| compound | case | theory | remark | result |
|---|---|---|---|---|
| amorphous gallium-zinc oxide (5:1 Ga:Zn) | Ga atom (bonded to 4 O; 3.52 Å from the defect) at an O vacancy holding one H (charge +1; as H on metal; the missing O was bonded to 3 Ga; nearest metals Ga at 1.8 Å, Ga at 2.2 Å, Ga at 2.4 Å, Ga at 3.3 Å and Ga at 3.5 Å) | HSE06 on r2SCAN geometries | such values missed their lab check; a learned potential made the glass | quadrupole coupling C_Q of ⁷¹Ga 12.2 MHz |
| amorphous InGaZnO4 (cooled at 270 K/ps) | Ga atom (bonded to 4 O; 3.38 Å from the defect) at interstitial H (charge -1; as a hydroxyl; nearest metals Zn at 2.5 Å, Ga at 2.8 Å, In at 2.9 Å, Zn at 3.0 Å and Ga at 3.1 Å) | LAK on r2SCAN geometries | such values missed their lab check; a learned potential made the glass; metals trap two of the electrons, and in HSE06 such forms are almost never as stable as charge +1; includes a lasting rearrangement of the glass; the sign means little, as η is near 1 | quadrupole coupling C_Q of ⁷¹Ga -15.6 MHz |
| amorphous gallium-zinc oxide (1:2 Ga:Zn) | Ga atom (bonded to 4 O; to 5 O without the defect; 2.36 Å from the defect) at an O vacancy (charge +2; the missing O was bonded to 2 Ga and 2 Zn; nearest metals Zn at 1.6 Å, Zn at 2.1 Å, Ga at 2.4 Å, Ga at 2.9 Å and Zn at 3.1 Å) | HSE06 on r2SCAN geometries | such values missed their lab check; a learned potential made the glass; includes a lasting rearrangement of the glass | quadrupole coupling C_Q of ⁷¹Ga 13.1 MHz |
| amorphous Ga₂O₃ | Ga atom (bonded to 5 O at 1.81 to 2.15 Å), quenched structure 3, no defects | LAK on r2SCAN geometries | such values missed their lab check; a learned potential made the glass | quadrupole coupling C_Q of ⁷¹Ga -24.1 MHz |
| amorphous indium-gallium oxide (1:1 In:Ga) | Ga atom (bonded to 4 O at 1.83 to 1.89 Å), quenched structure 4, no defects | LAK on r2SCAN geometries | such values missed their lab check; a learned potential made the glass | quadrupole coupling C_Q of ⁷¹Ga -19.1 MHz |
| amorphous gallium-zinc oxide (1:1 Ga:Zn) | Ga atom (bonded to 5 O; 2.99 Å from the defect) at interstitial H (charge -1; as H on metal; nearest metals Zn at 1.6 Å, Ga at 2.2 Å, Ga at 2.4 Å, Ga at 2.9 Å and Ga at 3.0 Å) | r²SCAN | such values missed their lab check; a learned potential made the glass; usually not the lowest form at this charge; the sign means little, as η is near 1 | quadrupole coupling C_Q of ⁷¹Ga -18.1 MHz; field-gradient asymmetry η 0.94 |
| amorphous indium-gallium oxide (2:1 In:Ga) | Ga atom (with a share of the trapped electrons; neighbours O at 1.88, 1.95 and 1.98 Å; nearest metal In at 2.60 Å; 2.37 Å from the defect) at interstitial H (charge -1; as a hydroxyl; nearest metals Ga at 2.4 Å, In at 2.7 Å, In at 2.8 Å, In at 2.8 Å and In at 3.2 Å) | r²SCAN | such values missed their lab check; a learned potential made the glass; it may ionize in a larger cell; metals trap two of the electrons, and in HSE06 such forms are almost never as stable as charge +1 | quadrupole coupling C_Q of ⁷¹Ga -18.9 MHz; field-gradient asymmetry η 0.46 |
| amorphous phase of In-Ga-Zn-O with 2:2:1 cation stoichiometry | Ga atom (bonded to 4 O; 3.48 Å from the defect) at interstitial H (charge -1; as H on metal; nearest metals Ga at 1.6 Å, In at 2.7 Å, Zn at 2.8 Å, In at 3.1 Å and Ga at 3.5 Å) | LAK on r2SCAN geometries | such values missed their lab check; a learned potential made the glass; usually not the lowest form at this charge; includes a lasting rearrangement of the glass | quadrupole coupling C_Q of ⁷¹Ga 21.3 MHz |